Simulation summary

Task: estimate the transition-state theory on RPBE with r2SCAN+rVV10's prefactor result for an adsorbed In monomer at a type-B step (triangular microfacet) on Cu(111) (remark: the same calculation in r2SCAN+rVV10 missed its lab check on barriers; only a scale, as the barrier is under 3 kT).
Answer: terrace diffusion hop rate per path at 25 °C 3.1e+11 s⁻¹, terrace diffusion hop rate per path at 100 °C 3.9e+11 s⁻¹, terrace diffusion hop rate per path at 250 °C 4.9e+11 s⁻¹ and terrace diffusion hop rate per path at 400 °C 5.6e+11 s⁻¹

Q: What does transition-state theory on PBEsol give for a single Al adatom at a B step (with a triangular microfacet) of Rh(111) (remark: the same calculation in r2SCAN+rVV10 missed its lab check on barriers)?
A: The terrace diffusion hop rate per path at 25 °C is 2.3e+09 s⁻¹, the terrace diffusion hop rate per path at 100 °C is 1e+10 s⁻¹, the terrace diffusion hop rate per path at 250 °C is 5.7e+10 s⁻¹ and the terrace diffusion hop rate per path at 400 °C is 1.5e+11 s⁻¹.

Task: estimate the transition-state theory on PBEsol result for an adsorbed Ta monomer at a type-B step (triangular microfacet) on Pt(111) (remark: the same calculation in r2SCAN+rVV10 missed its lab check on barriers; the adatom is metastable, as it's lower once it enters or rearranges the surface).
Answer: terrace diffusion hop rate per path at 25 °C 2.6e+09 s⁻¹, terrace diffusion hop rate per path at 100 °C 1.1e+10 s⁻¹, terrace diffusion hop rate per path at 250 °C 5.6e+10 s⁻¹ and terrace diffusion hop rate per path at 400 °C 1.4e+11 s⁻¹